Simulation summary

r2SCAN+rVV10 predicts that Si0.78B0.22O1.35N0.36 glass (remark: a learned potential made the glass; the cells have voids) has an average Born effective charge of B of 2.10 e, an average Born effective charge of N of -1.94 e, an average Born effective charge of O of -1.68 e and an average Born effective charge of Si of 3.20 e.

DFT (r2SCAN) gives Cr_La in La40O60 glass (site-averaged) (remark: the same calculation in HSE06 failed its lab check; a learned potential made the glass) a (+2/+3) triple donor level above the valence band of 0.55 eV, a (+1/+2) double donor level above the valence band of 1.10 eV, a (0/+1) donor level above the valence band of 1.90 eV and a (-1/0) acceptor level above the valence band of 2.63 eV.

r2SCAN+rVV10 gives SiO2-B2O3-P2O5 glass (molar ratio 66.7:20:13.3) (remark: a learned potential made the glass) a c_v (harmonic, 500 K) of 1.02 kJ/(kg K) and a c_v (harmonic, 600 K) of 1.09 kJ/(kg K).

DFT (r2SCAN) predicts that W on Sn's site in amorphous SnO2 (mean over sites, Fermi level at the valence band's top, against bcc W and grey Sn) (remark: the same calculation in HSE06 failed its lab check; a learned potential made the glass; only 2 of 6 sites gave a value) has a ΔE_f (charge state +1) of -2.31 eV.